{"compound": "hexagonal magnesium boronitride", "space_group": "P6_3/mmc", "method": "HSE06", "remark": "doubtful: it includes the strain energy of another functional's geometry", "formation energy [eV atom⁻¹]": -0.94}